Calculated properties

According to HISS, an O vacancy with added OH near the interface of Si4O5N2 on Si(001) (0.3 Å into the amorphous Si4O5N2 from interface 1) (remark: one site in one model; a lower structure may be missing; its depth differs with its charge; not checked against measurements) has an energy of the passivation reaction with H2 and O2 molecules as atom reservoirs, Fermi level at the mid-gap of Si, exothermic < 0 of -3.36 eV and a passivation energy with H2O, releasing 1/2 H2 (negative if exothermic, Fermi level at Si midgap) of -0.60 eV. According to HISS, a regular Ge-Ge bond with added H and OH near the interface of GeO2 on Ge(001) (1.1 Å into the Ge from interface 1) (remark: one site in one model; a lower structure may be missing; not checked against measurements) has an energy of the passivation reaction with H2 and O2 molecules as atom reservoirs, Fermi level at the mid-gap of Ge, exothermic < 0 of -2.42 eV and a passivation reaction energy (negative if exothermic) from H2O (Fermi level at mid-gap of Ge) of 0.34 eV.